First-principles data

rev-vdW-DF2 run on Hf2Nb2WC5 in R3m, +1.6% biaxial strain in the (0001) plane finished: near-Fermi-level density of states (DOS, window half-width ≈ 0.2 eV) = 0.277 states/eV per atom
PBEsol run on NaAs3O4Br2 in Amm2, no. 38 (remark: without LO-TO splitting) finished: top zone-centre optical mode = 589 cm⁻¹
LDA run on Al3B3Sb4As2 in P3m1, -0.8% biaxial strain in the (0001) plane finished: near-Fermi-level density of states (DOS, window half-width ≈ 0.4 eV) = 0.129 states/eV per atom
r2SCAN run on In2AlP3 in C2/m, no. 12 finished: near-Fermi-level density of states (DOS, window half-width ≈ 0.2 eV) = 0.299 states/eV per atom